ZnMgS₂ (space group No. 115), donors: 5, acceptors: 5, bias: 0.3, share: 32 by Kwant, on bands from HSE06's form (at 32% exact exchange) with spin-orbit coupling (remark: or less) -> peak tunnelling current density under forward bias -6 log₁₀ of A/cm²